Computed values

crystal  symmetry  case  functional  result
Br2K4NNa  R-3m  -  vdW-DF-C09  N(E) within ~0.2 eV of EF 0.498 states/eV per atom
Al4GeHfO10  Amm2  at 5 gigapascals  HSE06  distance from aluminum to the furthest atom in its first coordination sphere 2.156 Å; (V − V0)/V0 -2.389 %
Cu2FePd  P4mm  +1% strain applied along the [100] axis  WC  N(E) within ~0.2 eV of EF 0.602 states/eV per atom; Fermi velocity averaged over the Fermi surface 4.195 10⁵ m/s; degree of spin polarisation around EF -46.65 %; maximum spin magnetic moment on a single atom 2.851 μ_B
AuClRb2  Cmcm  -2.4% strain applied along the [010] axis  PET-OMAD-S (machine-learned potential)  lowest optical phonon frequency at Γ (imaginary shown as negative) 25.07 cm⁻¹